When CsRbH2Cl4 (I422) is calculated with hybrid DFT (HSE06), the calculated Eg (direct) is 6.80 eV and the calculated band gap with SOC is 6.75 eV. When Ag2SiF8 (C2/m) is calculated with DFT (r2SCAN), the calculated Eg (direct) is 0.92 eV. When Am6WO12 (R-3) is calculated with hybrid DFT (HSE06), the calculated Eg (direct) is 2.16 eV. When SrGaAtO6 (P-31c) is calculated with hybrid DFT (HSE06), the calculated Eg (direct) is 2.96 eV, the calculated band gap with SOC is 2.97 eV and the calculated lowest direct energy gap with spin–orbit effects is 3.01 eV. When Ra2GdSbO6 (Fm-3m) is calculated with hybrid DFT (HSE06), the calculated Eg (direct) is 5.25 eV and the calculated band gap with SOC is 5.26 eV. When Ba2ThPoO6 (R-3) is calculated with hybrid DFT (HSE06), the calculated Eg (direct) is 4.03 eV, the calculated band gap with SOC is 2.94 eV and the calculated lowest direct energy gap with spin–orbit effects is 2.94 eV. When Ra2MgBr6 (P21/c) is calculated with r2SCAN+rVV10, the calculated Eg (direct) is 4.89 eV and the calculated band gap with SOC is 4.76 eV. When AgPt(SO4)2 (C2/m) is calculated with hybrid DFT (HSE06), the calculated Eg (direct) is 2.68 eV.